crystal; symmetry; case; method; WF [eV]
cubic Ti₆Sn₂O (titanium tin oxide); Fm-3m; (111) facet, 4.8 Å film; BEEF-vdW; 4.47
hexagonal Ba-Hf-Au-Ga compound BaHfAu₂Ga₂ (11-20); P-6m2; 6.7 Å film; HSE06 hybrid DFT; 3.26
monoclinic Ga₃InAsSb₃ (010); Cm; 11.0 Å film; HSE06 hybrid DFT; 4.36
tetragonal Fe-Pt compound FePt₂ (101); I4/mmm; 13.2 Å film; r2SCAN meta-GGA; 4.86
tetragonal Zr-Au compound Zr₃Au (110); P4/mmm; 11.3 Å film; GGA-PBEsol; 3.93
tetragonal Ta-Mo compound TaMo₆ (100); I4/mmm; 7.9 Å film; r2SCAN meta-GGA; 3.92
orthorhombic Y₂GaSi₂ (yttrium gallium silicide); Immm; (100) facet, 8.0 Å film; r2SCAN meta-GGA; 3.57
monoclinic Pt-Pd-Au compound PtPd₂Au (11-20); C2/m; 6.9 Å film; vdW-DF2; 5.01